NbNi4Ga3 (space group Im-3m) was studied in r²SCAN, where its density equals 8.79 g/cm³, its energy above competing phases equals 146 meV/atom, its cohesive energy equals 4.45 eV/atom and its states at Fermi level equals 0.69 per eV per atom.

Within GGA-PBEsol, NaLuHg2O4 (space group C2/m) is found to have a density of 8.60 g/cm³.